Computed values

Within r2SCAN+rVV10, BiAuS2 (Cm) is found to have a field gradient Vzz (Au) of -45.0 ×10²¹ V/m², a field gradient's asymmetry (Au) of 0.37, a quadrupole coupling size (Au) of 595 MHz and a highest NQR line (Au) of 304 MHz.

Within r2SCAN+rVV10 shifted to the HSE06 gap, Tl2GeBrCl3 (I4mm) is found to have an onset of direct absorption at 10 per μm of 2.57 eV.

Within r2SCAN + SOC, conduction electrons in Ge3TeSe2 (P2_1/m) (remark: The undoped crystal's own electrons and holes change the coefficient by 10 μV/K or more up to 10¹⁸ per cm³ at 300 K, up to 10¹⁹ at 600 K and up to 10²⁰ at 900 K, and the second set's often at heavier doping and lower temperature too. Those values hang on the gap, and on giving electrons and holes the same relaxation time. r2SCAN usually makes a gap too narrow. HSE06 gives these bands a gap of 0.42 eV) is found to have a highest power factor over relaxation time (with a coefficient of at least 100 microvolt per K, 600 K) of 43 ×10¹⁰ W/(m K² s).

Within r2SCAN with HSE06 band edges, a tungsten-on-tantalum substitution in SnTa2O6 (C2/c) is found to have a zero phonon line (hole capture at charge 0) of 2.02 eV, a relaxation energy (hole capture at charge 0) of 0.80 eV, a mean phonon energy (hole capture at charge 0) of 85 meV, a lower bound on the Huang Rhys factor (hole capture at charge 0) of 9.5, a classical barrier to nonradiative capture (hole capture at charge 0) of 0.46 eV and an emission peak if radiative (hole capture at charge 0) of 1.21 eV.

Within r²SCAN, Sr4Rh2Ag (Cm) is found to have a net moment of 0.00 μB per atom.

AuSn3 (I-42m) was studied in r²SCAN, where its field gradient Vzz (Au) equals 8.49 ×10²¹ V/m², its field gradient's asymmetry (Au) equals 0.35, its quadrupole coupling size (Au) equals 112 MHz and its highest NQR line (Au) equals 57.3 MHz.

Within r²SCAN, MgZn2O3 (Cc) is found to have a rms displacement at 298 K (Mg, a) of 0.081 Å, a rms displacement at 298 K (Mg, b) of 0.080 Å, a rms displacement at 298 K (Mg, c) of 0.080 Å, a rms displacement at 298 K (Zn, a) of 0.084 Å, a rms displacement at 298 K (Zn, b) of 0.084 Å and a rms displacement at 298 K (Zn, c) of 0.085 Å.

The magnesium self-interstitial in MgBeS2 (I-42d) (in the growth that favours it most) was studied in r2SCAN with HSE06 band edges (remark: further charges may be stable), where its formation energy with Fermi level at valence band top (charge +2) equals -2.38 eV, its formation energy with Fermi level at valence band top (charge +1) equals 0.82 eV and its formation energy with Fermi level at valence band top (charge 0) equals 4.30 eV.